the gas-phase dissociative electron attachment e⁻ + Rh(OH) → Rh + OH⁻ by CCSD(T)//ωB97X-D3(BJ) (remark: not checked against measurements; a ground state's spin is unsure; an atom's spin-orbit lowering may be too small) -> reaction threshold energy from thermochemistry at 0 K 1.24 eV
dissociative electron attachment to gas-phase IrF₃(NH₂) yielding IrF₂(NH₂)⁻ + F by CCSD(T)//ωB97X-D3(BJ) (remark: not checked against measurements) -> reaction threshold energy from thermochemistry at 0 K 1.44 eV
the gas-phase dissociative ionization e⁻ + SiH2 → SiH⁺ + H + 2 e⁻ by B2GP-PLYP-D3(BJ)//ωB97X-D3(BJ) (remark: not checked against measurements) -> reaction threshold energy from thermochemistry at 0 K 11.01 eV
reaction CFBrI(g) + e⁻ → CFI(g) + Br⁻(g) by B2GP-PLYP-D3(BJ)//ωB97X-D3(BJ) (remark: not checked against measurements) -> reaction threshold energy from thermochemistry at 0 K -1.12 eV
the gas-phase dissociative ionization e⁻ + InH2Br → InH2⁺ + Br + 2 e⁻ by ωB97M-V//ωB97X-D3(BJ) (remark: not checked against measurements) -> reaction threshold energy from thermochemistry at 0 K 10.28 eV
reaction MgH(OH)(g) + e⁻ → Mg(OH)(g) + H⁻(g) by r²SCAN-D4//ωB97X-D3(BJ) (remark: not checked against measurements) -> reaction threshold energy from thermochemistry at 0 K 2.15 eV
the gas-phase dissociative ionization e⁻ + InF(OH)2 → InF(OH)⁺ + OH + 2 e⁻ by CCSD(T)//ωB97X-D3(BJ) (remark: not checked against measurements) -> reaction threshold energy from thermochemistry at 0 K 11.89 eV
polar dissociation of an isolated ZnH(SiH₃) molecule to ZnH⁺ and SiH₃⁻ by electron impact by ωB97M-V//ωB97X-D3(BJ) (remark: not checked against measurements) -> reaction threshold energy from thermochemistry at 0 K 9.35 eV
gas-phase ion-pair formation e⁻ + InMe2(CH2SiMe3) → InMe(CH2SiMe3)⁺ + CH3⁻ + e⁻ by PBE0-D3(BJ)//ωB97X-D3(BJ) (remark: not checked against measurements) -> reaction threshold energy from thermochemistry at 0 K 8.26 eV
reaction AlHBr(g) + e⁻ → AlH(g) + Br⁻(g) by r²SCAN-D4//ωB97X-D3(BJ) (remark: not checked against measurements) -> reaction threshold energy from thermochemistry at 0 K 0.02 eV
dissociative electron attachment to gas-phase ReO₃H yielding ReO₂H⁻ + O by PBE0-D3(BJ)//ωB97X-D3(BJ) (remark: not checked against measurements) -> reaction threshold energy from thermochemistry at 0 K 4.14 eV
electron-impact cracking of PtCl₂(CO) gas to PtCl(CO)⁺ + Cl + 2e⁻ by ωB97M-V//ωB97X-D3(BJ) (remark: not checked against measurements) -> reaction threshold energy from thermochemistry at 0 K 12.29 eV
the gas-phase dissociative ionization e⁻ + BMe(OH) → BMe⁺ + OH + 2 e⁻ by r²SCAN-D4//ωB97X-D3(BJ) (remark: not checked against measurements) -> reaction threshold energy from thermochemistry at 0 K 13.83 eV
the gas-phase ion-pair formation e⁻ + acnac → CH3C(O)CHC(CH3)NCH2⁺ + H⁻ + e⁻, parent molecule: the neutral radical of the 4-methylamino-3-penten-2-onato ligand by B2GP-PLYP-D3(BJ)//ωB97X-D3(BJ) (remark: not checked against measurements) -> reaction threshold energy from thermochemistry at 0 K 9.35 eV
gas-phase dissociative ionization e⁻ + MoCp2Cl → MoCp2⁺ + Cl + 2 e⁻ by ωB97M-V//ωB97X-D3(BJ) (remark: not checked against measurements) -> reaction threshold energy from thermochemistry at 0 K 9.35 eV
the gas-phase dissociative electron attachment e⁻ + SiEtF3 → SiEtF2⁻ + F by r²SCAN-D4//ωB97X-D3(BJ) (remark: not checked against measurements) -> reaction threshold energy from thermochemistry at 0 K 5.47 eV
gas-phase dissociative ionization e⁻ + InMe2(AsH3) → InMe2⁺ + AsH3 + 2 e⁻ by B2GP-PLYP-D3(BJ)//ωB97X-D3(BJ) (remark: not checked against measurements) -> reaction threshold energy from thermochemistry at 0 K 6.01 eV
dissociative electron attachment to gas-phase SnCl₃(OCH₂CF₃) producing SnCl₃⁻ and OCH₂CF₃ by PBE0-D3(BJ)//ωB97X-D3(BJ) (remark: not checked against measurements) -> reaction threshold energy from thermochemistry at 0 K -1.07 eV
gas-phase dissociative ionization e⁻ + Si(NEt2)(OMe)2 → Si(NEt2)(OMe)⁺ + OCH3 + 2 e⁻ by r²SCAN-D4//ωB97X-D3(BJ) (remark: not checked against measurements) -> reaction threshold energy from thermochemistry at 0 K 10.36 eV
the gas-phase ion-pair formation e⁻ + MnH(CO)2 → MnH(CO)⁻ + CO⁺ + e⁻ by ωB97M-V//ωB97X-D3(BJ) (remark: not checked against measurements; a ground state's spin is unsure; spin-contaminated) -> reaction threshold energy from thermochemistry at 0 K 14.07 eV
W(OH) + Cl⁺ + 2e⁻ channel in the electron ionization of gas-phase WCl(OH) by PBE0-D3(BJ)//ωB97X-D3(BJ) (remark: not checked against measurements; a ground state's spin is unsure) -> reaction threshold energy from thermochemistry at 0 K 17.81 eV
formation of the MoH₂Cl₃⁺/Cl⁻ ion pair (cation rearranged) in electron collisions with free MoH₂Cl₄ molecules by CCSD(T)//ωB97X-D3(BJ) (remark: not checked against measurements; some of this molecule's thresholds have a large triples correction; the neutral has a lower form) -> reaction threshold energy from thermochemistry at 0 K 6.89 eV
dissociative electron attachment to gas-phase HCS yielding CH⁻ + S by r²SCAN-D4//ωB97X-D3(BJ) (remark: not checked against measurements) -> reaction threshold energy from thermochemistry at 0 K 4.77 eV
gas-phase dissociative electron attachment e⁻ + ZnCl2(SMe2) → ZnCl(SMe2) + Cl⁻ by ωB97M-V//ωB97X-D3(BJ) (remark: not checked against measurements) -> reaction threshold energy from thermochemistry at 0 K 1.02 eV